Computed values

When InGa₅Al₂As₈ (Cm) is calculated with PET-MAD-S 1.6 (machine-learned potential), the Voigt–Reuss–Hill shear modulus is 38.01 GPa and the E_VRH is 95.20 GPa.
We ran SevenNet-0 (machine-learned potential) on Cu₅In₃ (P6̄m2) and found that its Voigt–Reuss–Hill shear modulus is 14.76 GPa, its E_VRH is 42.14 GPa, its stiffness matrix element C11 is 128.8 GPa, its stiffness matrix element C12 is 106.2 GPa, its stiffness matrix element C13 is 68.33 GPa and its stiffness matrix element C33 is 136.8 GPa.
When ordered Sn₀.₅Ge₂.₅Pb₂ (Imm2) is calculated with PET-OMat-S (machine-learned potential), the Voigt–Reuss–Hill shear modulus is 21.65 GPa, the E_VRH is 54.65 GPa, the isotropic Poisson ratio (VRH) is 0.262, the polycrystalline longitudinal sound velocity is 3.177 km s⁻¹, the speed of sound (shear waves, polycrystal) is 1.804 km s⁻¹ and the Debye characteristic temperature from elastic data is 186.7 K.
When Y₃AlN₄ (P3m1) is calculated with PET-OMAD-S (machine-learned potential), the Voigt–Reuss–Hill shear modulus is 25.06 GPa, the E_VRH is 69.71 GPa, the stiffness matrix element C11 is 165.1 GPa, the stiffness matrix element C12 is 127.0 GPa, the stiffness matrix element C13 is 112.0 GPa and the stiffness matrix element C33 is 97.76 GPa.